Simulation summary

When TiSi3C4 in P3m1 is calculated with GAM (remark: without LO-TO splitting), the highest-frequency Γ mode without LO–TO splitting is 857 cm-1.
We ran HSE06 hybrid DFT on antiperovskite Mn4N in Pm-3m (at 6 GPa) (remark: without LO-TO splitting) and found that its highest-frequency Γ mode without LO–TO splitting is 605 cm-1.
When MgPd3Pt2 in P-3m1 (on the lattice of MgPd3Ag2) is calculated with DFT (PBEsol) (remark: without LO-TO splitting), the highest-frequency Γ mode without LO–TO splitting is 260 cm-1.
When Ga2SeSTe in Cc is calculated with HSE06 hybrid DFT (remark: without LO-TO splitting), the highest-frequency Γ mode without LO–TO splitting is 355 cm-1.
When tetragonal tungstia in P4/ncc (+3% uniaxial strain along [110]) is calculated with r2SCAN meta-GGA (remark: without LO-TO splitting), the highest-frequency Γ mode without LO–TO splitting is 1074 cm-1.
When Au3InSb2 in I4/mmm is calculated with PET-OMat-S (machine-learned potential) (remark: without LO-TO splitting), the highest-frequency Γ mode without LO–TO splitting is 136 cm-1.
We ran DFT (PBEsol) on Rb6Au4BrCl in I4/mmm (on the lattice of Cs6Au4BrCl) (remark: without LO-TO splitting) and found that its highest-frequency Γ mode without LO–TO splitting is 96 cm-1.
We ran r2SCAN meta-GGA on BaAg2Br8 in I422 (+1% uniaxial strain along [110]) (remark: doubtful: it relaxed to a cell whose proportions differ from the given one's by over 8%; without LO-TO splitting) and found that its highest-frequency Γ mode without LO–TO splitting is 244 cm-1.